Calculated properties

Calculations on Al4SeS3Cl4 in P1 with rMS-RPBEl (remark: doubtful: it includes the strain energy of another functional's geometry) yield an energy of mixing from AlSCl and AlSeCl in the C2/m structure of 1.077 meV/atom.